First-principles data

Y2CTe [P6_3/mmc], partner: Mg(0001), face: (0 0 1)
functional: a learned potential, on a structure that it relaxed and DFT didn't
work of adhesion to Mg(0001) from a machine-learning potential (structure relaxed with the potential, not with DFT): 0.81 J m-2